Computed values

SiO$_{2}$ (amorphous) with 2.1 × 10¹⁴ OSiMe3/cm² and 2.1 × 10¹⁴ OH/cm², etch step (*O)3Si(OSi(CH3)3) + HF(g) + HF(g) → (*O)3SiF + HF(g) + Si(CH3)3(OH)(g) (HF replacing OSi(CH3)3, with a second HF as the proton's relay), Si center with Si-O distances of 1.59, 1.61, 1.65 and 1.65 Å before reaction, 1.59 Å bond cleaved, 1.45 nm² simulation cell; HSE06-D3(BJ)//r²SCAN+rVV10 with a ωB97M-V cluster correction (remark: r2SCAN+rVV10 missed its lab check on barriers; one patch of a glass that a learned potential made; one site of one small amorphous model); activation barrier (from the adsorbed state) 1.06 eV; transition-state energy (relative to the separated reactants) 0.15 eV; overall barrier (largest rise from any state to a later one, desorption included) 1.15 eV
amorphous Si$_{3}$N$_{4}$ with F and NH surface densities of 4.3 and 4.3 nm⁻², respectively, etch step (*N)2(*NH)SiF + HF(g) + NH3(g) → (*N)(*NH)SiF2 + *NH + NH3(g) (HF breaking the Si-N back bond (to *N), with NH3 as the proton's relay), cleavage of the 1.84 Å bond of the Si initially coordinated by F at 1.59 Å and N at 1.69, 1.80 and 1.84 Å, cell area 1.16 nm²; r²SCAN+rVV10 (remark: this method missed its lab check on barriers; its edge-sharing tetrahedra may be unusually reactive; one patch of a glass that a learned potential made; one site of one small amorphous model; the surface is metastable, as it has a lower form); activation barrier (from the adsorbed state) 0.36 eV; transition-state energy (relative to the separated reactants) -1.10 eV; reverse barrier (from the adsorbed products) 1.69 eV; overall barrier (largest rise from any state to a later one, desorption included) 0.50 eV